DFT results

SCAN+rVV10 gives Ga₂Al₃PAs₄(11-20) surface (R3m, rhombohedral) (thickness t = 4.0 Å) a theoretical minimum direct band gap of 2.323 eV.

HSEsol+SOC gives a sheet of TiGeTe6 (C2/m) (2 layers) a theoretical minimum direct band gap of 0.571 eV.

r2SCAN gives a (100)-oriented surface of ferruccite (NaBF₄) (Cmcm, orthorhombic) (thickness t = 6.8 Å) a theoretical minimum direct band gap of 9.031 eV.

LDA gives Al₂NP(010) surface (Cm, monoclinic) (thickness t = 3.5 Å) a theoretical minimum direct band gap of 2.896 eV.

HISS predicts that NaLiZnSe₂(110) surface (C2/m, monoclinic) (thickness t = 7.6 Å) has a theoretical minimum direct band gap of 3.597 eV.

PBEsol predicts that hexagonal BaBr₂(10-10) surface (P-62m, hexagonal) (thickness t = 14.6 Å) has a theoretical minimum direct band gap of 3.902 eV.

r2SCAN predicts that Rb₂NaRhCl₆(10-10) surface (P-3m1, trigonal) (thickness t = 12.0 Å) has a theoretical minimum direct band gap of 2.178 eV.

HSE12 gives AgHg₂BSe₄(100) surface (I-4, tetragonal) (thickness t = 11.5 Å) a theoretical minimum direct band gap of 1.589 eV.

HSE06 predicts that SrZn₂F₆(11-20) surface (P-31m, trigonal) (thickness t = 8.0 Å) has a theoretical minimum direct band gap of 6.693 eV.

PBEsol+D3 gives InAlCl₆ (C2, monoclinic) a theoretical minimum direct band gap of 3.874 eV.

HISS gives KInS(001) surface (Cmcm, orthorhombic) (thickness t = 15.0 Å) a theoretical minimum direct band gap of 1.198 eV.

PBEsol gives a (110) film of FeP4 (about 9 Å thick, with Sb for the outermost P) a theoretical minimum direct band gap of 0.587 eV.

r2SCAN gives SrSiO3 (Pna21) a theoretical minimum direct band gap of 4.969 eV.

GW (G0W0 from r2SCAN) gives CsBH₄(001) surface (F-43m, cubic) (thickness t = 14.4 Å) (remark: doubtful) a theoretical minimum direct band gap of 8.890 eV.

HSE06 predicts that CdZn₄Se₄Te (Imm2, orthorhombic) has a theoretical minimum direct band gap of 1.621 eV.

HSE06 gives GaO (Immm) a theoretical minimum direct band gap of 3.025 eV.

HISS+SOC predicts that TlCO₂H(001) surface (Pnna, orthorhombic) (thickness t = 8.7 Å) has a theoretical minimum direct band gap of 4.413 eV.

HSE06+D3(BJ) predicts that a 2D form of Hf₂TiSnS₈ (C2/m, monoclinic) (1L) has a theoretical minimum direct band gap of 1.670 eV.

HSE06 gives CaSbO₄(100) surface (P-1, triclinic) (thickness t = 15.4 Å) a theoretical minimum direct band gap of 4.099 eV.

PBEsol gives SrCuO₄ (P-1, triclinic) a theoretical minimum direct band gap of 1.019 eV.

r2SCAN+D3(BJ) predicts that Ca2AlNbO6 (P21/c) has a theoretical minimum direct band gap of 4.101 eV.

HSE06+D3(BJ) gives a 2D form of BaV₂F₁₂ (P1, triclinic) (1L) a theoretical minimum direct band gap of 4.989 eV.

r2SCAN gives a (110) film of ZrTiO4 (about 7 Å thick ({100} on the underlying tetragonal axes), with Se for the outermost O) (remark: doubtful: the gap is so narrow that the bands may be crossed or inverted) a theoretical minimum direct band gap of 0.067 eV.

r2SCAN+rVV10 predicts that CaCu₂GeS₄ (I-42m, tetragonal) has a theoretical minimum direct band gap of 1.754 eV.